DFT results

formula & space group & case & method & remark & VBM depth below vacuum (semi-local functional) [eV] & electron affinity (semilocal DFT) [eV] \\
\hline
Sr(N3)2 & P21/m & (001) surface & r2SCAN+rVV10 & - & 6.38 & 2.07 \\
Pb$_3$TeSe$_2$ (11$\bar{2}$0) surface & P$\bar{3}$m1 & against: GaAs & r2SCAN+rVV10 & - & 4.76 & 4.02 \\
La3YO6 & Ia-3 & (111) surface, against: InP & DFT (r2SCAN) & - & 5.27 & 1.77 \\
GaZnAsS (11$\bar{2}$0) surface & R3m & against: GaAs & r2SCAN+rVV10 & - & 5.30 & 3.75 \\
Pb$_3$Sr$_2$O$_8$ (100) surface & C2/m & - & DFT (r2SCAN) & - & 4.08 & 2.35 \\
Cu$_2$K$_2$GeSe$_4$ (001) surface & Ibam & - & r2SCAN+rVV10 & - & 1.98 & 1.03 \\
ZnAg$_2$GeTe$_3$S (130) surface & Cm & against: water & r2SCAN+rVV10 & - & 4.74 & 4.61 \\
ordered MgTe$_{0.8}$Se$_{0.2}$ (10$\bar{1}$0) surface & P3m1 & - & r2SCAN+rVV10 & - & 6.05 & 3.61 \\
CdCu$_2$GeTe$_3$S (130) surface & Cm & against: water & r2SCAN+rVV10 & - & 4.70 & 4.36 \\
Tb2Ti2O7 & Fd-3m & (211) surface & r2SCAN+rVV10 & 4f levels left out & 6.81 & 3.51 \\
Cu2MgSiSe2S2 & Pmn21 & (010) surface & r2SCAN+rVV10 & - & 5.20 & 3.31 \\
CdAg$_2$GeS$_4$ (010) surface & Pmn2$_1$ & atoms: as cut & r2SCAN+rVV10 & - & 5.24 & 4.17 \\